DFT results

GGA-PBEsol run on WVZr [P4/nmm] finished: elastic constant C33 = 189.4 GPa, elastic constant C44 = 24.47 GPa, Drude plasma energy (mean over directions) = 4.937 eV, Drude plasma energy (in the basal plane) = 5.377 eV, Drude plasma energy (along c) = 3.912 eV, resistivity times mean free path, ρλ (mean over directions) = 7.619 10⁻¹⁶ Ω m²